Computed values

m-ZrO₂, N incorporated on the O sublattice adjacent to a H interstitial, charge -1, spin 1/2, on the O site with 3 Zr at a mean 2.09 Å, about C1 symmetry, nucleus: Zr with 7 O at 2.03 to 2.28 Å, 3.35 Å from the atom with the most spin
functional: DD-PBE0 on HSE06 geometries
remark: hardly checked against measurements for such a metal; this charge is never the stable one; much of the isotropic part may be the PAW potential's error; the isotropic part is numerically unsure by about 3 MHz; the orbital term is left out, and may be large; the isotropic part lacks core polarization
isotropic ⁹¹Zr hyperfine coupling a: 10.6 MHz

HfZrO4 (Pc), vacancy of Hf, polar orthorhombic phase, Hf and Zr in alternate (001) planes, charge -3, spin 1/2, about C1 symmetry, nucleus: Zr with 7 O at 2.00 to 2.31 Å, 2.14 Å from the atom with the most spin
functional: r²SCAN on HSE06 geometries
remark: this charge is never the stable one; the isotropic part is numerically unsure by about 3 MHz; the isotropic part lacks core polarization; in a test radical the isotropic part was over 25% off the all-electron value
isotropic ⁹¹Zr hyperfine coupling a: 11.1 MHz